Computed values

GGA-PBEsol run on Al₂As₃Ga₂Sb (Cmm2), uniaxial strain ∥ [010]: +3% finished: ΔE vs. the undeformed cell = 6.300 meV per atom, axial stress under uniaxial loading (tensile positive) = 2.737 GPa
WC run on 6H-CSi, +2.4% biaxial strain in (0001), no Poisson relaxation finished: ΔE vs. the undeformed cell = 21.23 meV per atom, mean biaxial stress (tension positive) = 13.10 GPa
PET-MAD-S 1.6 (machine-learned potential) run on Ge₂Si (I4₁/amd), +2% biaxial strain in (110), no Poisson relaxation finished: ΔE vs. the undeformed cell = 8.710 meV per atom, mean biaxial stress (tension positive) = 3.048 GPa
PET-OMat-S (machine-learned potential) run on BeS₃Te₂Zn₄ (R3m), (10-10) in-plane biaxial strain of +2% finished: ΔE vs. the undeformed cell = 5.718 meV per atom, mean biaxial stress (tension positive) = 2.007 GPa
TM run on As₂B₃Sb (Imm2), uniaxial strain ∥ [010]: -1.5% finished: ΔE vs. the undeformed cell = 2.948 meV per atom, axial stress under uniaxial loading (tensile positive) = -4.258 GPa
SevenNet-l3i5 (machine-learned potential) run on Cs3H2F (Immm), -0.75% biaxial strain in the (001) plane finished: ΔE vs. the undeformed cell = 0.145 meV per atom, mean biaxial stress (tension positive) = -0.098 GPa
GGA-PBEsol run on TeZn (F-43m), [110]–[001] shear strain: +3% finished: ΔE vs. the undeformed cell = 2.534 meV per atom, shearing stress (τ) = 0.970 GPa
BEEF-vdW run on SbNO (Cc), +1% biaxial strain in the (001) plane, other dimensions held finished: ΔE vs. the undeformed cell = 0.445 meV per atom, mean biaxial stress (tension positive) = 0.528 GPa
LDA run on Al₂Se₅ (C2/m), uniaxial strain ∥ [010]: -2% finished: ΔE vs. the undeformed cell = 2.906 meV per atom, axial stress under uniaxial loading (tensile positive) = -1.988 GPa
r²SCAN+rVV10 run on LaO₄Y (P1), (010) in-plane biaxial strain of +1.5% finished: ΔE vs. the undeformed cell = 3.724 meV per atom, mean biaxial stress (tension positive) = 2.796 GPa
GGA-PBEsol run on rutile SnO2 (P42/mnm), +3% biaxial strain in the (100) plane, other dimensions held finished: ΔE vs. the undeformed cell = 28.10 meV per atom, mean biaxial stress (tension positive) = 11.91 GPa
r²SCAN run on ilmenite O₃SnZn, (0001) in-plane biaxial strain of -3% finished: ΔE vs. the undeformed cell = 25.09 meV per atom, mean biaxial stress (tension positive) = -11.99 GPa
MACE-MPA-0+D3(BJ) (machine-learned potential) run on CsS₂Sc (P6₃/mmc), uniaxial strain ∥ [1-100]: -3% finished: ΔE vs. the undeformed cell = 5.225 meV per atom, axial stress under uniaxial loading (tensile positive) = -2.181 GPa
PET-OMAD-S (machine-learned potential) run on Pb₆S₅ (C2/m), +2% biaxial strain in (001), no Poisson relaxation finished: ΔE vs. the undeformed cell = 5.989 meV per atom, mean biaxial stress (tension positive) = 1.710 GPa
PET-OMAD-S (machine-learned potential) run on Hg4Zn2S3Se3 (P3m1), -0.75% biaxial strain in the (0001) plane finished: ΔE vs. the undeformed cell = 0.787 meV per atom, mean biaxial stress (tension positive) = -0.684 GPa
rVV10 run on orthorhombic Sb2Se3 (Pnma), -2% biaxial strain in the (100) plane finished: ΔE vs. the undeformed cell = 4.757 meV per atom, mean biaxial stress (tension positive) = -1.329 GPa
r²SCAN+rVV10 run on rhombohedral S₂W, uniaxial strain ∥ [11-20]: +0.5% finished: ΔE vs. the undeformed cell = 0.319 meV per atom, axial stress under uniaxial loading (tensile positive) = 1.180 GPa
PET-OMat-S (machine-learned potential) run on rock-salt HfC (Fm-3m), +1% uniaxial strain along [110] finished: ΔE vs. the undeformed cell = 1.468 meV per atom, axial stress under uniaxial loading (tensile positive) = 3.791 GPa
r²SCAN run on AuLaSe₂ (C2/m), (001) in-plane biaxial strain of -1% finished: ΔE vs. the undeformed cell = 1.005 meV per atom, mean biaxial stress (tension positive) = -0.534 GPa
GGA-PBEsol run on B₂CdO₄ (Cccm), under uniaxial strain of +1.6% in the [100] direction, other dimensions fixed finished: ΔE vs. the undeformed cell = 3.421 meV per atom, axial stress under uniaxial loading (tensile positive) = 7.282 GPa
AM05 run on Cu3N (Pm-3m), -1.5% uniaxial strain along [111] finished: ΔE vs. the undeformed cell = 0.508 meV per atom, axial stress under uniaxial loading (tensile positive) = -0.767 GPa
Stillinger-Weber (force field) run on SSeTe₂Zn₄ (Cm), under uniaxial strain of +3% in the [010] direction, other dimensions fixed finished: ΔE vs. the undeformed cell = 9.413 meV per atom, axial stress under uniaxial loading (tensile positive) = 3.760 GPa
GGA-PBEsol run on cubic AsB (F-43m), uniaxial strain ∥ [001]: +1% finished: ΔE vs. the undeformed cell = 1.022 meV per atom, axial stress under uniaxial loading (tensile positive) = 2.475 GPa
PET-OMat-S (machine-learned potential) run on CGe₂PbSi₂ (P3m1), +3% biaxial strain in (11-20), no Poisson relaxation finished: ΔE vs. the undeformed cell = 18.97 meV per atom, mean biaxial stress (tension positive) = 4.452 GPa
BKS (force field) run on coesite (O₂Si) (C2/c), (100) in-plane biaxial strain of -1.2% finished: ΔE vs. the undeformed cell = 2.343 meV per atom, mean biaxial stress (tension positive) = -2.713 GPa
rigid-ion Morse (force field) run on tausonite (O₃SrTi), [110]–[001] shear strain: +2.25% finished: ΔE vs. the undeformed cell = 2.401 meV per atom, shearing stress (τ) = 2.833 GPa
LDA run on B₅P₃Sb₂ (R3m), (0001) in-plane biaxial strain of +3% finished: ΔE vs. the undeformed cell = 25.20 meV per atom, mean biaxial stress (tension positive) = 9.264 GPa
PET-OMAD-S (machine-learned potential) run on CoTa₂ (I4/mcm), (001) in-plane biaxial strain of -3% finished: ΔE vs. the undeformed cell = 31.11 meV per atom, mean biaxial stress (tension positive) = -11.74 GPa
PET-OMAD-S+D3(BJ) (machine-learned potential) run on BiNa₂Te₄Y (P2/m), (100) in-plane biaxial strain of -1% finished: ΔE vs. the undeformed cell = 0.946 meV per atom, mean biaxial stress (tension positive) = -0.525 GPa
PET-OMAD-S (machine-learned potential) run on MoPt2-type Ni₂V, uniaxial strain ∥ [001]: +1% finished: ΔE vs. the undeformed cell = 1.028 meV per atom, axial stress under uniaxial loading (tensile positive) = 2.844 GPa
MACE-MPA-0 (machine-learned potential) run on Hf₂NbS₁₂V₅ (P1), (001) in-plane biaxial strain of +1.2% finished: ΔE vs. the undeformed cell = 1.535 meV per atom, mean biaxial stress (tension positive) = 0.989 GPa
PET-OMat-S+D3(BJ) (machine-learned potential) run on MoS₂Se₆W₃ (P3m1), (0001) in-plane biaxial strain of +1.5% finished: ΔE vs. the undeformed cell = 6.129 meV per atom, mean biaxial stress (tension positive) = 3.328 GPa